{"compound": "MnGa4", "space_group": "Im-3m, #229", "system": "under biaxial strain of +1% in the (110) plane", "method": "SevenNet-0 (machine-learned potential)", "remark": "not the ground state", "volume [Å^3/atom]": 17.8}
{"compound": "HfRhPdZn", "space_group": "I-4m2, #119", "method": "GGA-PBEsol", "volume [Å^3/atom]": 15.3}
{"compound": "Cu2GeTe3", "space_group": "Cm", "system": "Imm2 order", "method": "MACE-MPA-0 (machine-learned potential)", "volume [Å^3/atom]": 27.8}
{"compound": "ScPt3Ge", "space_group": "P4mm, #99", "method": "r²SCAN", "volume [Å^3/atom]": 18.1}
{"compound": "Au2Sn", "space_group": "Fm-3m", "method": "OFR2", "volume [Å^3/atom]": 21.8}
{"compound": "HfNb3O8", "space_group": "R-3m, #166", "system": "under biaxial strain of +2% in the (0001) plane", "method": "r²SCAN", "volume [Å^3/atom]": 10.5}
{"compound": "CdSnAsSb", "space_group": "Cc", "system": "-2% uniaxial strain along [001]", "method": "GGA-PBEsol", "volume [Å^3/atom]": 30.7}
{"compound": "Ta2RuCo", "space_group": "P4/mmm, #123", "method": "GGA-PBEsol", "volume [Å^3/atom]": 14.7}